At the DFT-LDA level, rhombohedral SbGaAs2 [R3m] (remark: without LO-TO splitting) shows a top optical phonon of 276 cm⁻¹.
At the PET-OMat-S+D3(BJ) (machine-learned potential) level, trigonal ZnCdO2 [P3m1] (remark: without LO-TO splitting) shows a top optical phonon of 530 cm⁻¹.
According to GGA-PBEsol, cubic GaZnAu [F-43m] (remark: without LO-TO splitting) has a top optical phonon of 157 cm⁻¹.
At the BLYP level, Sc3BPb [Pm-3m] (remark: without LO-TO splitting) shows a top optical phonon of 441 cm⁻¹.
At the GGA-PBE level, tetragonal Li2NaKSe2 [P4mm] (ε_biax = +1% in the (001) plane) (remark: without LO-TO splitting) shows a top optical phonon of 374 cm⁻¹.
According to PET-OMAD-S (machine-learned potential), InGa2Sb3 [P3m1] (remark: without LO-TO splitting) has a top optical phonon of 207 cm⁻¹.
At the GFN1-xTB (tight binding) level, rhombohedral InGa4P4As [R3m] (remark: without LO-TO splitting) shows a top optical phonon of 370 cm⁻¹.
At the GGA-PBEsol level, hexagonal NiSe (nickel(II) selenide) [P63mc] (remark: without LO-TO splitting) shows a top optical phonon of 286 cm⁻¹.